Simulation summary

DFT (r2SCAN) run on bixbyite In2O3, N(O)–H(i) complex, charge 0, atom: In with 5 O at 2.14 to 2.28 Å and 1 N at 2.20 Å, 2.2 Å from the defect finished: ground-state Bader charge of In = 1.88 e, change in In Bader charge relative to the perfect crystal = -0.05 e
r2SCAN on r2SCAN+rVV10 geometries run on bare a-InGaZnO4 surface, In atom (bonded to 3 Cl, and to 2 O of the surface) of intact adsorbed InCl3, coverage 0.86 × 10¹⁴ cm⁻² (remark: one small patch, and a learned potential made the glass) finished: Bader charge on In in the ground state = 1.77 e, final-state Bader charge of In, including the core-hole charge = 2.15 e, adsorbate's uptake of Bader electrons in response to core ionisation (overstates the charge transfer) = 0.28